Calculated properties

Crystal  Symmetry  Theory  Density of states within about 0.4 eV of the Fermi level [states/eV per atom]
Ti12FeCo3  C2/m  mBEEF  1.129